Crystal; Symmetry; Theory; Result
H1 K4 P1; C2/c, No. 15; r2SCAN+rVV10 shifted to the HSE06 gap; "static refractive index n(0) 2.31; clamped-ion dielectric permittivity ε(∞) 5.33; index of refraction n for 589 nm light 2.19; Δn(λ → ∞) 0.216; birefringence at 589 nm 0.488; energy at which direct absorption first reaches 1 per micrometre 1.30 eV"
Cl6 Cs1 Na1 Th1; P-31c, No. 163; r2SCAN+rVV10 shifted to the HSE06 gap; "static refractive index n(0) 1.58; clamped-ion dielectric permittivity ε(∞) 2.51; index of refraction n for 589 nm light 1.60; Δn(λ → ∞) 0.001; birefringence at 589 nm 0.002; Abbe number 46"